PBE0-D3(BJ)/SMD//B3LYP-D4 with 12 explicit outer waters run on aqueous binding of C2O4²⁻ to [Fe(H2O)6]²⁺ yielding [Fe(C2O4)(H2O)4] + 2 H2O, ligand, in any protonation state: oxalate (remark: the same calculation in ωB97M-V/SMD missed its lab check; the method's mean absolute error on like measurements is 2.2 log units) finished: log10 of the binding constant at 25 °C = 7.1
DLPNO-CCSD(T)/CBS//B3LYP-D4 plus ωB97M-V/SMD solvation with no outer waters run on [Au(H2O)4]^3+ + C3H2O4^2- = [Au(C3H3O4)(OH)(H2O)2]^+ + H2O (aqueous), ligand, in any protonation state: malonate (remark: the same calculation in ωB97M-V/SMD missed its lab check; the method's mean absolute error on like measurements is 9.5 log units) finished: log10 of the binding constant at 25 °C = 47.6
r2SCAN-D4/SMD//B3LYP-D4 with 12 explicit outer waters run on reaction of [Ir(NH3)5(H2O)]³⁺ with NH3 in water to yield [Ir(NH3)6]³⁺ and H2O (remark: the same calculation in ωB97M-V/SMD missed its lab check; the method's mean absolute error on like measurements is 1.9 log units) finished: log10 of the binding constant at 25 °C = 6.4
PBE0-D3(BJ)/SMD//B3LYP-D4 with 12 explicit outer waters run on aqueous-phase reaction [Sn(H2O)5]²⁺ + C3H4N2 → [Sn(C3H4N2)(H2O)3]²⁺ + 2 H2O, ligand, in any protonation state: imidazole (remark: the same calculation in ωB97M-V/SMD missed its lab check; the method's mean absolute error on like measurements is 2.2 log units) finished: log10 of the binding constant at 25 °C = 0.5
ωB97M-V/SMD//B3LYP-D4 with 12 explicit outer waters run on aqueous complexation reaction [AuCl2(H2O)2]⁺ + Cl⁻ = [AuCl3(H2O)]⁰ + H2O (remark: this method missed its lab check; the method's mean absolute error on like measurements is 1.8 log units) finished: log10 of the binding constant at 25 °C = 3.2, standard Gibbs energy of reaction at 25 °C = -18.0 kJ/mol
r2SCAN-D4/SMD//B3LYP-D4 with no outer waters run on aqueous complex formation ([Co(H2O)6]^2+ + CH2N5^- = [Co(CH2N5)(H2O)5]^+ + H2O), ligand, in any protonation state: 5-aminotetrazolate (remark: the same calculation in ωB97M-V/SMD missed its lab check; the method's mean absolute error on like measurements is 8.8 log units) finished: log10 of the binding constant at 25 °C = 5.9
ωB97M-V/SMD//B3LYP-D4 with no outer waters run on solution equilibrium F^- + [FeF5(H2O)]^2- <=> [FeF6]^3- + H2O with water as the solvent (remark: this method missed its lab check; the method's mean absolute error on like measurements is 8.1 log units) finished: log10 of the binding constant at 25 °C = 5.4, standard Gibbs energy of reaction at 25 °C = -30.8 kJ/mol
DLPNO-CCSD(T)/CBS//B3LYP-D4 plus ωB97M-V/SMD solvation with no outer waters run on complexation equilibrium [HfCl5(H2O)]⁻(aq) + Cl⁻(aq) ⇌ [HfCl6]²⁻(aq) + H2O (remark: the same calculation in ωB97M-V/SMD missed its lab check; the method's mean absolute error on like measurements is 9.5 log units) finished: log10 of the binding constant at 25 °C = 5.2
ωB97M-V/SMD//B3LYP-D4 with no outer waters run on BiF(H2O)7²⁺ + F⁻ = BiF2(H2O)5⁺ + 2 H2O (aqueous) (remark: this method missed its lab check; the method's mean absolute error on like measurements is 8.1 log units) finished: log10 of the binding constant at 25 °C = 19.6, standard Gibbs energy of reaction at 25 °C = -112.0 kJ/mol
r2SCAN-D4/SMD//B3LYP-D4 with 12 explicit outer waters run on the aqueous equilibrium [Hg(H2O)6]²⁺ + C3H4N2 ⇌ [Hg(C3H4N2)(H2O)5]²⁺ + H2O, ligand, in any protonation state: pyrazole (remark: the same calculation in ωB97M-V/SMD missed its lab check; the method's mean absolute error on like measurements is 1.9 log units) finished: log10 of the binding constant at 25 °C = 4.7
PBE0-D3(BJ)/SMD//B3LYP-D4 with no outer waters run on aqueous complex formation ([Cu(H2O)6]^2+ + C7H5N2^- = [Cu(C7H6N2)(OH)(H2O)4]^+ + H2O), ligand, in any protonation state: benzimidazole (remark: the same calculation in ωB97M-V/SMD missed its lab check; the method's mean absolute error on like measurements is 8.8 log units) finished: log10 of the binding constant at 25 °C = 15.5
ωB97M-V/C-PCM//B3LYP-D4 with no outer waters run on reaction [In(H2O)6]³⁺ + C4H4O5²⁻ ⇌ [In(C4H4O5)(H2O)3]⁺ + 3 H2O in aqueous solution, ligand, in any protonation state: L-malate (remark: the same calculation in ωB97M-V/SMD missed its lab check) finished: log10 of the binding constant at 25 °C = 31.2
PBE0-D3(BJ)/SMD//B3LYP-D4 with no outer waters run on the aqueous equilibrium [Fe(NH3)5(H2O)]³⁺ + NH3 ⇌ [Fe(NH3)6]³⁺ + H2O (remark: the same calculation in ωB97M-V/SMD missed its lab check; the method's mean absolute error on like measurements is 8.8 log units) finished: log10 of the binding constant at 25 °C = 7.1
PBE0-D3(BJ)/SMD//B3LYP-D4 with 12 explicit outer waters run on the aqueous equilibrium [Ga(H2O)6]³⁺ + I⁻ ⇌ [GaI(H2O)5]²⁺ + H2O (remark: the same calculation in ωB97M-V/SMD missed its lab check; the method's mean absolute error on like measurements is 2.2 log units) finished: log10 of the binding constant at 25 °C = -6.2
ωB97M-V/SMD//B3LYP-D4 with 12 explicit outer waters run on the aqueous equilibrium [Sn(H2O)5]²⁺ + C6H5N3 ⇌ [Sn(C6H5N3)(H2O)3]²⁺ + 2 H2O, ligand, in any protonation state: benzotriazole (remark: this method missed its lab check; the method's mean absolute error on like measurements is 1.8 log units) finished: log10 of the binding constant at 25 °C = -1.3, standard Gibbs energy of reaction at 25 °C = 7.6 kJ/mol
ωB97M-V/C-PCM//B3LYP-D4 with no outer waters run on complexation equilibrium [ZrF5(H2O)]⁻(aq) + F⁻(aq) ⇌ [ZrF6]²⁻(aq) + H2O (remark: the same calculation in ωB97M-V/SMD missed its lab check) finished: log10 of the binding constant at 25 °C = 17.0